First-principles data

We ran binary-encounter-Bethe (BEB) theory on G0W0 levels//ωB97X-D3(BJ) on gaseous HfO (name: hafnium monoxide) (remark: not checked against measurements) and found that its Maxwellian electron-impact ionization rate coefficient at Te = 2 eV is 9.1e-16 m³/s, its Maxwellian electron-impact ionization rate coefficient at Te = 3 eV is 4.7e-15 m³/s, its Maxwellian electron-impact ionization rate coefficient at Te = 5 eV is 2e-14 m³/s and its Maxwellian electron-impact ionization rate coefficient at Te = 10 eV is 7.3e-14 m³/s.
We ran binary-encounter-Bethe (BEB) theory on G0W0 levels//ωB97X-D3(BJ) on gaseous GaH(OH)2 (name: hydridodihydroxogallium) (remark: not checked against measurements) and found that its Maxwellian electron-impact ionization rate coefficient at Te = 2 eV is 9.4e-17 m³/s, its Maxwellian electron-impact ionization rate coefficient at Te = 3 eV is 9.8e-16 m³/s, its Maxwellian electron-impact ionization rate coefficient at Te = 5 eV is 7.5e-15 m³/s and its Maxwellian electron-impact ionization rate coefficient at Te = 10 eV is 4.3e-14 m³/s.
We ran binary-encounter-Bethe (BEB) theory on G0W0 levels//ωB97X-D3(BJ) on gaseous ZrBr (name: zirconium monobromide) (remark: not checked against measurements; a ground state's spin is unsure) and found that its Maxwellian electron-impact ionization rate coefficient at Te = 2 eV is 1.9e-15 m³/s, its Maxwellian electron-impact ionization rate coefficient at Te = 3 eV is 9.1e-15 m³/s, its Maxwellian electron-impact ionization rate coefficient at Te = 5 eV is 3.7e-14 m³/s and its Maxwellian electron-impact ionization rate coefficient at Te = 10 eV is 1.3e-13 m³/s.
When gaseous SeI4 (name: selenium tetraiodide) is calculated with binary-encounter-Bethe (BEB) theory on G0W0 levels//ωB97X-D3(BJ) (remark: not checked against measurements), the Maxwellian electron-impact ionization rate coefficient at Te = 2 eV is 2.1e-15 m³/s, the Maxwellian electron-impact ionization rate coefficient at Te = 3 eV is 1.3e-14 m³/s, the Maxwellian electron-impact ionization rate coefficient at Te = 5 eV is 6.7e-14 m³/s and the Maxwellian electron-impact ionization rate coefficient at Te = 10 eV is 2.7e-13 m³/s.
When gaseous RuCl(NH2) (name: amidochlororuthenium) is calculated with binary-encounter-Bethe (BEB) theory on G0W0 levels//ωB97X-D3(BJ) (remark: not checked against measurements), the Maxwellian electron-impact ionization rate coefficient at Te = 2 eV is 4.8e-16 m³/s, the Maxwellian electron-impact ionization rate coefficient at Te = 3 eV is 3.6e-15 m³/s, the Maxwellian electron-impact ionization rate coefficient at Te = 5 eV is 2.1e-14 m³/s and the Maxwellian electron-impact ionization rate coefficient at Te = 10 eV is 9.8e-14 m³/s.
When gaseous GeMe3(dmae) (name: (2-dimethylaminoethoxy)trimethylgermane) is calculated with binary-encounter-Bethe (BEB) theory on G0W0 levels//ωB97X-D3(BJ) (remark: not checked against measurements), the Maxwellian electron-impact ionization rate coefficient at Te = 2 eV is 7.2e-16 m³/s, the Maxwellian electron-impact ionization rate coefficient at Te = 3 eV is 5.7e-15 m³/s, the Maxwellian electron-impact ionization rate coefficient at Te = 5 eV is 3.8e-14 m³/s and the Maxwellian electron-impact ionization rate coefficient at Te = 10 eV is 2e-13 m³/s.
When gaseous AsO2I (name: iododioxoarsenic) is calculated with binary-encounter-Bethe (BEB) theory on G0W0 levels//ωB97X-D3(BJ) (remark: not checked against measurements), the Maxwellian electron-impact ionization rate coefficient at Te = 2 eV is 2.1e-16 m³/s, the Maxwellian electron-impact ionization rate coefficient at Te = 3 eV is 2e-15 m³/s, the Maxwellian electron-impact ionization rate coefficient at Te = 5 eV is 1.4e-14 m³/s and the Maxwellian electron-impact ionization rate coefficient at Te = 10 eV is 7.5e-14 m³/s.
When gaseous RuMe3 (name: trimethylruthenium) is calculated with binary-encounter-Bethe (BEB) theory on G0W0 levels//ωB97X-D3(BJ) (remark: not checked against measurements), the Maxwellian electron-impact ionization rate coefficient at Te = 2 eV is 1e-15 m³/s, the Maxwellian electron-impact ionization rate coefficient at Te = 3 eV is 6.3e-15 m³/s, the Maxwellian electron-impact ionization rate coefficient at Te = 5 eV is 3.3e-14 m³/s and the Maxwellian electron-impact ionization rate coefficient at Te = 10 eV is 1.5e-13 m³/s.
When gaseous Ru(allyl)(CO)2 (name: (allyl)dicarbonylruthenium) is calculated with binary-encounter-Bethe (BEB) theory on G0W0 levels//ωB97X-D3(BJ) (remark: not checked against measurements), the Maxwellian electron-impact ionization rate coefficient at Te = 2 eV is 8.6e-16 m³/s, the Maxwellian electron-impact ionization rate coefficient at Te = 3 eV is 5.6e-15 m³/s, the Maxwellian electron-impact ionization rate coefficient at Te = 5 eV is 3.1e-14 m³/s and the Maxwellian electron-impact ionization rate coefficient at Te = 10 eV is 1.5e-13 m³/s.
When gaseous ZrF3(NMe2) (name: (dimethylamido)trifluorozirconium) is calculated with binary-encounter-Bethe (BEB) theory on G0W0 levels//ωB97X-D3(BJ) (remark: not checked against measurements), the Maxwellian electron-impact ionization rate coefficient at Te = 2 eV is 2.2e-16 m³/s, the Maxwellian electron-impact ionization rate coefficient at Te = 3 eV is 1.9e-15 m³/s, the Maxwellian electron-impact ionization rate coefficient at Te = 5 eV is 1.4e-14 m³/s and the Maxwellian electron-impact ionization rate coefficient at Te = 10 eV is 8.7e-14 m³/s.
When gaseous SiH3Cl (name: chlorosilane) is calculated with binary-encounter-Bethe (BEB) theory on G0W0 levels//ωB97X-D3(BJ) (remark: not checked against measurements), the Maxwellian electron-impact ionization rate coefficient at Te = 2 eV is 1.2e-16 m³/s, the Maxwellian electron-impact ionization rate coefficient at Te = 3 eV is 1.3e-15 m³/s, the Maxwellian electron-impact ionization rate coefficient at Te = 5 eV is 9.9e-15 m³/s and the Maxwellian electron-impact ionization rate coefficient at Te = 10 eV is 5.5e-14 m³/s.
We ran binary-encounter-Bethe (BEB) theory on G0W0 levels//ωB97X-D3(BJ) on gaseous Ga(OMe)3 (name: trimethoxogallium) (remark: not checked against measurements) and found that its Maxwellian electron-impact ionization rate coefficient at Te = 2 eV is 2.8e-16 m³/s, its Maxwellian electron-impact ionization rate coefficient at Te = 3 eV is 2.6e-15 m³/s, its Maxwellian electron-impact ionization rate coefficient at Te = 5 eV is 1.9e-14 m³/s and its Maxwellian electron-impact ionization rate coefficient at Te = 10 eV is 1.1e-13 m³/s.